| compound | space group | case | theory | remark | ¹¹⁹Sn isotropic hyperfine parameter [MHz] | A_dip(¹¹⁹Sn) (A∥ = A_iso + 2A_dip) [MHz] |
|---|---|---|---|---|---|---|
| rutile SnO2 | P42/mnm | F on O's site next to In on Sn's site, charge +1, spin 1/2, about Cs symmetry, nucleus: Sn with 6 O at 2.05 to 2.08 Å, 4.87 Å from the atom with the most spin, mean of 2 alike | r2SCAN on HSE06 geometries | the isotropic part lacks core polarization | 24.1 | -0.56 |